Crystal & Symmetry & System & measured & Theory & Remark & Result \\
\hline
AlAg & Fd-3m, #227 & (001) surface plane, film thickness 4.0 Å & - & hybrid DFT (HSE06) & - & calculated energy gap 0.00 eV \\
PdTiZr2Te8 & - & neutral antisite Ti on the Zr sublattice (Ti_{Zr}) (site 1 of 2) in a sheet, calculated in a cell of 36 atoms & - & DFT (r2SCAN) & - & workfunction 4.85 eV \\
RuLa2Ca2 & P2/m, #10 & Ir-for-Ru substitution (Ir_{Ru}), substituted fraction x = 1/6 & - & hybrid DFT (HSE06) & doubtful: it includes the strain energy of another functional's geometry & energy of substitution -0.98 eV \\
PbPtAsO6 & P312, #149 & neutral Pb self-interstitial (Pb_{i}), calculated in a cell of 27 atoms & - & DFT (r2SCAN) & - & mean density of states in a window of roughly ±0.4 eV centred on E_F 0.226 states/eV per atom \\
Bi4Y5Te & I4/m, #87 & (110) surface plane, film thickness 13.9 Å & - & DFT (PBEsol) & - & workfunction 3.71 eV \\
V4MoPt5 & P4/mmm & (110) surface, 7.6 Å film & - & vdW-DF-C09 & - & workfunction 4.54 eV \\
PtCo2Si2 & P4/mbm, #127 & (100) surface plane, film thickness 16.5 Å & - & DFT (LDA) & doubtful: a missing or small moment may come from starting with too little spin, or none & workfunction 5.13 eV \\
SrY4In5 & P4/mmm & (110) surface, 10.6 Å film & - & DFT (r2SCAN) & - & surface energy γ 0.82 J m-2 \\
Al4TiHf & F-43m, #216 & Pb-for-Al substitution (Pb_{Al}), substituted fraction x = 1/32 & - & DFT (r2SCAN) & doubtful & energy of substitution 2.58 eV \\
In4Se3S2 & C2/m & - & - & optB86b-vdW & - & mean density of states in a window of roughly ±0.4 eV centred on E_F 0.246 states/eV per atom \\
Al3In4Sb7 & Cm, #8 & Bi-for-Sb substitution (Bi_{Sb}) (site 5 of 7), substituted fraction x = 1/21 & - & DFT (r2SCAN) & - & energy of substitution 0.43 eV \\
Zn2Ag2Ca & I4/mmm, #139 & - & - & vdW-DF3-opt1 & doubtful: it includes the strain energy of another functional's geometry & formation energy per atom -0.22 eV/atom \\
Al2Ga5Sb7 & I-4m2, #119 & Te-for-Sb substitution (Te_{Sb}) (site 4 of 4), substituted fraction x = 1/14 & - & hybrid DFT (HSE06) & doubtful: it includes the strain energy of another functional's geometry & energy of substitution 0.65 eV \\
Hg4CdTe5 & I-4, #82 & - & Hg0.8Cd0.2Te (alloy, F-43m): Young's modulus 48.1 GPa (single crystal, (111) face, Bridgman-grown) & DFT (PBEsol) & - & Hill shear modulus 14.00 GPa; VRH-averaged elastic modulus E 37.80 GPa; C11 57.05 GPa; C12 32.07 GPa; C13 36.56 GPa \\
Bi2ZnCaBa & Cmc2_1, #36 & - & - & DFT (PBEsol) & - & atomic volume 32.0 Å^3/atom \\
Ca2LiNSe & P4/mmm, #123 & O-for-N substitution (O_{N}), substituted fraction x = 1/8 & - & hybrid DFT (HSE06) & - & calculated widest DOS gap near the Fermi level E_F 1.750 eV; calculated HOMO-LUMO energy gap ΔE_HL 0.000 eV \\
Ti4C3Ge MAX phase & - & - & - & DFT (LDA) & - & mean density of states in a window of roughly ±0.4 eV centred on E_F 0.271 states/eV per atom \\
MoMgF6 & C2/m, #12 & sheet, 2-layer & - & vdW-DF-C09 & - & workfunction 6.12 eV \\
Ag2Ca3Ba2 & C2/m, #12 & (110) surface plane, film thickness 12.6 Å & - & rev-vdW-DF2 & - & mean density of states in a window of roughly ±0.2 eV centred on E_F 0.897 states/eV per atom \\
Ga2CaAs2 & P6_3/mmc, #194 & Hg-for-Ga substitution (Hg_{Ga}), substituted fraction x = 1/28 & - & hybrid DFT (HSE06) & - & calculated widest DOS gap near the Fermi level E_F 0.405 eV; calculated HOMO-LUMO energy gap ΔE_HL 0.000 eV \\
Fe4TmSi2 & P4_2/mnm, #136 & (100) surface plane, film thickness 6.9 Å & - & MACE-MPA-0 (machine-learned potential) & - & surface energy γ 2.14 J m-2 \\
BiWSc2O8 & Cmmm, #65 & (010) surface plane, film thickness 10.3 Å & - & r2SCAN+rVV10 & - & mean density of states in a window of roughly ±0.2 eV centred on E_F 0.115 states/eV per atom \\
Ni4Co & I4/m, #87 & (001) surface plane, film thickness 3.5 Å & - & DFT (LDA) & - & workfunction 5.01 eV \\
Pd2AgSn & P4/mmm & neutral Ag vacancy, 32-atom cell, from the pure elements & - & MACE-MPA-0 (machine-learned potential) & - & E_f 0.54 eV \\
VTiPb3SrO8 & Amm2, #38 & - & - & DFT (PBEsol) & - & magnetic moment per atom 0.06 μB/atom \\
IrCr & Cmmm, #65 & (100) surface plane, film thickness 11.4 Å & - & BEEF-vdW & doubtful: it includes the strain energy of another functional's geometry & surface energy γ 2.90 J m-2 \\
Ti2ZrHfSe8 & - & S-for-Se substitution (S_{Se}) (next to 2 Ti and 1 Zr) in a sheet, substituted fraction x = 1/32 & - & DFT (PBEsol) & - & workfunction 5.34 eV \\
1T-SiTe2 & P-3m1 & Bi substituting for Te, 1 in 36 & - & r2SCAN+D3(BJ) & - & lattice parameter a 3.776 Å; unit cell dimension c 6.741 Å; mean dopant-site bond length (CN = 3) 2.840 Å; atomic volume change ΔΩ/Ω_0 -0.173 % \\
Hg2Mg2RbAs3 & Pmmm, #47 & - & - & DFT (PBEsol) & - & atomic volume 25.7 Å^3/atom \\
HfRb2F6 & P-3m1, #164 & (11-20) surface plane, film thickness 12.2 Å & - & DFT (r2SCAN) & - & surface energy γ 0.33 J m-2 \\
TiRuRhZn & P4mm & (110) surface, 8.6 Å film & - & DFT (r2SCAN) & - & average nearest-neighbor distance 2.545 Å; film thickness measured between the outermost atomic centers 6.670 Å; shortest interatomic contact 2.504 Å \\
Nb5HfC4 & P-1, #2 & - & - & hybrid DFT (HSE06) & - & mean density of states in a window of roughly ±0.4 eV centred on E_F 0.312 states/eV per atom \\